First-principles data

| Compound | Symmetry | Method | Formation enthalpy [eV per atom] |
|---|---|---|---|
| Nb2Pt3 | Immm | r²SCAN+rVV10 | -0.72 |
| ordered Hf₀.₂Ti₀.₈B | I4/m, no. 87 | DFT (r2SCAN) | -0.37 |
| AlTi₄ | Imma, no. 74 | DFT (PBEsol) | -0.16 |
| BeTl₂Cl₄ | P2₁/m, no. 11 | r²SCAN+rVV10 | -1.48 |
| Mg₁₅AgSi₁₆O₄₈ | Cmm2, no. 35 | HSEsol | -2.72 |
| Be₂GeSiN₄ | Pc, no. 7 | r²SCAN+rVV10 | -1.13 |
| PtLi₂O₂ | Immm, no. 71 | DFT (r2SCAN) | -1.47 |
| UCrRbO₆ | P2₁/c, no. 14 | r²SCAN+U | -2.69 |
| Sc₃BiS₆ | C2/c, no. 15 | r²SCAN+rVV10 | -1.74 |
| Ni₃NaO₄ | P1̄, no. 2 | DFT (r2SCAN) | -1.25 |
| MgC₄N₆ | Pnnm, no. 58 | r²SCAN+rVV10 | -0.01 |
| Rb2SiAs2 | Ibam | r²SCAN+rVV10 | -0.58 |
| C₆O₁₀N₁₀F₂ | P2₁/c, no. 14 | r²SCAN+rVV10 | -0.03 |
| Zn₄Pt₂Ca | P4₂/mnm, no. 136 | DFT (PBEsol) | -0.56 |
| Sn₈AgPd₁₆Hf₇ | Fm3̄m, no. 225 | DFT (r2SCAN) | -0.68 |
| RuMo₂B₂ | Pnnm, no. 58 | DFT (r2SCAN) | -0.41 |